First-principles data

Q: What does PBEsol ΔSCF on r2SCAN+rVV10 geometries give for an N atom (bonded to N and O) of intact adsorbed N2O on Ir(111)-(2×2) with 0.25 ML of O in fcc sites (coverage 0.98 per nm²) (remark: not checked against measurements; at best metastable, as a reacted form is lower)?
A: The core-level N 1s binding-energy shift (relative to N bonded to N and O in gaseous N2O, after adding the adsorbate-free surface's work function) is -3.79 eV.

Task: estimate the r2SCAN ΔSCF on r2SCAN+rVV10 geometries result for an N atom (in C8H22HfN3; bonded to 2 H and Hf; accepting an H bond from O) of the adsorbed product of the step O-Hf(NEt2)3* + NH3 → O-Hf(NH2)(NEt2)2* + HNEt2 (earlier: Hf(NEt2)4 binds at O-H and loses NEt2 as HNEt2) on (101) face of alpha-cristobalite SiO2 carrying 4.9 hydroxyls per square nanometre as single silanols (coverage 0.61 per nm²) (remark: not checked against measurements; the product may have lower forms).
Answer: nitrogen 1s core-electron binding energy shift (ΔCEBE) from N bonded to 3 H in gaseous NH3 -2.14 eV, initial-state contribution to the N 1s core-level shift relative to N bonded to 3 H in gas-phase NH3 0.15 eV and final-state contribution to the N 1s core-level shift relative to N bonded to 3 H in gas-phase NH3 -2.29 eV

Q: What does r2SCAN ΔSCF on HSE06 geometries give for an N atom (bonded to 3 Si at 1.67 to 1.78 Å; 2.8 Å from the defect's centre; 6.5 Å into the amorphous Si3N4 from the interface) at an N vacancy (charge +1; 4.6 Å into the amorphous Si3N4 from the interface) in a stack of Si3N4 capped with SiO2 (remark: atoms' shifts narrowly missed their lab check; one small model of the interface)?
A: The defect-induced shift in the N 1s binding energy of the same atom is 0.14 eV.

Task: estimate the HSE06 ΔSCF result for an N atom (bonded to 2 Si at 1.63 Å with an angle of 116°; 0.0 Å from the defect's centre; 3.8 Å into the amorphous Si4O5N2 from the interface) at an N dangling bond (backed by two Si) (charge -1; 3.8 Å into the amorphous Si4O5N2 from the interface) in a stack of Si4O5N2-covered Si(001) (remark: atoms' shifts narrowly missed their lab check; one small model of the interface).
Answer: N 1s CLS vs. mean BE inside defect-free a-Si4O5N2 -3.45 eV